{"compound": "Zr₆CoPd₂", "space_group": "P6̄2m, No. 189", "method": "r2SCAN", "Zr 4d partial density of states at the Fermi level per eV per Zr atom": 0.90, "Co 3d partial density of states at the Fermi level per eV per Co atom": 0.44, "Pd 4d partial density of states at the Fermi level per eV per Pd atom": 0.19}
{"compound": "rock-salt EuSe", "space_group": "Fm-3m", "method": "r²SCAN+rVV10", "Eu 5d partial density of states at the Fermi level per eV per Eu atom": 0.047, "Eu 4f partial density of states at the Fermi level per eV per Eu atom": 0.47, "Se 4p partial density of states at the Fermi level per eV per Se atom": 0.034}
{"compound": "Nb₁₅Mo", "space_group": "Cmmm, No. 65", "method": "r2SCAN", "Nb 4d partial density of states at the Fermi level per eV per Nb atom": 1.14, "Mo 4d partial density of states at the Fermi level per eV per Mo atom": 0.76}
{"compound": "Hf₂ZrIr", "space_group": "Cmcm, No. 63", "method": "r2SCAN", "Hf 5d partial density of states at the Fermi level per eV per Hf atom": 1.07, "Zr 4d partial density of states at the Fermi level per eV per Zr atom": 1.51, "Ir 5d partial density of states at the Fermi level per eV per Ir atom": 0.41}
{"compound": "NbNiAl", "space_group": "Imma, No. 74", "method": "r2SCAN", "Nb 4d partial density of states at the Fermi level per eV per Nb atom": 0.86, "Ni 3d partial density of states at the Fermi level per eV per Ni atom": 0.46, "Al 3p partial density of states at the Fermi level per eV per Al atom": 0.14}
{"compound": "InTi2F8", "space_group": "Immm", "method": "r²SCAN+U", "In 5s partial density of states at the Fermi level per eV per In atom": 0.004, "In 5p partial density of states at the Fermi level per eV per In atom": 0.024, "Ti 3d partial density of states at the Fermi level per eV per Ti atom": 0.75, "F 2p partial density of states at the Fermi level per eV per F atom": 0.030}
{"compound": "Ca₂Pd₅As₂", "space_group": "P4/mmm, No. 123", "method": "r2SCAN", "Ca 3d partial density of states at the Fermi level per eV per Ca atom": 0.18, "Pd 4d partial density of states at the Fermi level per eV per Pd atom": 0.27, "As 4s partial density of states at the Fermi level per eV per As atom": 0.021, "As 4p partial density of states at the Fermi level per eV per As atom": 0.42}
{"compound": "LaMgBi2", "space_group": "P4/nmm", "method": "r²SCAN+rVV10", "La 5d partial density of states at the Fermi level per eV per La atom": 0.65, "La 4f partial density of states at the Fermi level per eV per La atom": 0.092, "Bi 6s partial density of states at the Fermi level per eV per Bi atom": 0.021, "Bi 6p partial density of states at the Fermi level per eV per Bi atom": 0.19}
{"compound": "Ti₈NiRh₃", "space_group": "P4/mmm, No. 123", "method": "r2SCAN", "Ti 3d partial density of states at the Fermi level per eV per Ti atom": 0.47, "Ni 3d partial density of states at the Fermi level per eV per Ni atom": 0.44, "Rh 4d partial density of states at the Fermi level per eV per Rh atom": 0.18}
{"compound": "BaNi₄As₂", "space_group": "R3̄m, No. 166", "method": "r2SCAN", "Ba 5d partial density of states at the Fermi level per eV per Ba atom": 0.26, "Ni 3d partial density of states at the Fermi level per eV per Ni atom": 0.68, "As 4s partial density of states at the Fermi level per eV per As atom": 0.021, "As 4p partial density of states at the Fermi level per eV per As atom": 0.30}
{"compound": "YPt3Al2", "space_group": "P63/mmc", "method": "r2SCAN", "Y 4d partial density of states at the Fermi level per eV per Y atom": 0.41, "Pt 5d partial density of states at the Fermi level per eV per Pt atom": 0.15, "Al 3p partial density of states at the Fermi level per eV per Al atom": 0.21}
{"compound": "yttrium dicarbide", "space_group": "C2/m, No. 12", "method": "r2SCAN", "Y 4d partial density of states at the Fermi level per eV per Y atom": 0.13, "C 2p partial density of states at the Fermi level per eV per C atom": 0.061}
{"compound": "Bi3Se4", "space_group": "C2/m", "method": "r²SCAN+rVV10", "Bi 6s partial density of states at the Fermi level per eV per Bi atom": 0.006, "Bi 6p partial density of states at the Fermi level per eV per Bi atom": 0.51, "Se 4p partial density of states at the Fermi level per eV per Se atom": 0.093}
{"compound": "CsNiNpSe₃", "space_group": "P2₁/m, No. 11", "method": "r²SCAN+rVV10", "Ni 3d partial density of states at the Fermi level per eV per Ni atom": 0.46, "Np 6d partial density of states at the Fermi level per eV per Np atom": 0.063, "Np 5f partial density of states at the Fermi level per eV per Np atom": 0.80, "Se 4p partial density of states at the Fermi level per eV per Se atom": 0.11}
{"compound": "YZrIn₂", "space_group": "P4/mmm, No. 123", "method": "r2SCAN", "Y 4d partial density of states at the Fermi level per eV per Y atom": 0.76, "Zr 4d partial density of states at the Fermi level per eV per Zr atom": 1.15, "In 5s partial density of states at the Fermi level per eV per In atom": 0.039, "In 5p partial density of states at the Fermi level per eV per In atom": 0.24}
{"compound": "Sc₄NiPt₂Zn", "space_group": "R3̄m, No. 166", "method": "r2SCAN", "Sc 3d partial density of states at the Fermi level per eV per Sc atom": 0.63, "Ni 3d partial density of states at the Fermi level per eV per Ni atom": 0.83, "Pt 5d partial density of states at the Fermi level per eV per Pt atom": 0.24, "Zn 3d partial density of states at the Fermi level per eV per Zn atom": 0.010}